Calculated properties

| Formula | Symmetry | Case | Theory | Remark | Result |
|---|---|---|---|---|---|
| Sn₃Ti₅ | #193 | Hf_Ti (15-fold site), 1 out of 20 | r2SCAN | - | density of states within about 0.4 eV of the Fermi level 0.820 states/eV per atom |
| GeSi | #146 | Hᵢ⁰, 48-atom simulation cell, Si-rich chemical potentials | HSE06 | doubtful: it includes the strain energy of another functional's geometry | formation energy 1.64 eV |